| Compound | System | Theory | Remark | Adsorption energy, defined as E(adsorbate/surface) − E(surface) − E(free adsorbate) [eV] |
|---|---|---|---|---|
| Si(nPr)Cl3 adsorbed on amorphous SiO2 with 2.1 OSiMe3 and 2.1 OH per nm² | intact molecule, surface coverage 0.69 nm^-2 | ωB97M-V//r2SCAN+rVV10 | not checked against measurements; distant slab atoms move, so it may depend on the cell's size; one small patch, and a learned potential made the glass; the surface is metastable, as it has a lower form | -0.76 |
| 2,2,6,6-tetramethyl-3,5-heptanedione (enol) adsorbed on bare Ru(0001) | intact molecule, surface coverage 0.63 nm^-2 | r2SCAN+rVV10 | this method missed its lab check | -2.46 |